Calculated properties

According to GGA-PBEsol, MgAuZn<sub>2</sub> in I4/mmm has an incompressibility of 96 GPa.